Na2CdSnSeS3 (space group No. 1)
functional: DFT-LDA
remark: doubtful: it includes the strain energy of another functional's geometry
mixing energy relative to Na2CdSnS4 and Na2CdSnSe4 in the I-4 structure: 0.586 meV per atom

Na2CdSnSe3S (space group P1)
functional: HSE06 hybrid DFT
remark: doubtful: it includes the strain energy of another functional's geometry
mixing energy relative to Na2CdSnS4 and Na2CdSnSe4 in the I-4 structure: 1.128 meV per atom